When neutral S_{Se} in Y4Se3S (space group Pm-3m) (32-atom supercell, referenced to the pure elements) is calculated with HSE06 (remark: doubtful: it includes the strain energy of another functional's geometry), the defect formation energy is -0.47 eV.

When a (11-20)-oriented surface of CsNiCl3-type CoRbCl3 (film thickness 13.8 Å) is calculated with HSE06, the average nearest-neighbor distance is 2.620 Å, the separation of the film's two opposite outermost atomic planes is 13.74 Å and the shortest interatomic distance is 2.387 Å.

When the (100) surface of CoPtNi2 (space group I-4m2) (5.4 Å film) is calculated with HISS (remark: doubtful: it includes the strain energy of another functional's geometry), the surface energy γ is 1.42 J/m2.

When neutral Va_{Ga} (site 2 of 3) in SnGa4Zn3Ba2 (space group P-4m2) (30-atom supercell) is calculated with optB88-vdW, the density of states N(E) averaged over approximately E_F ± 0.4 eV is 0.359 states/eV per atom.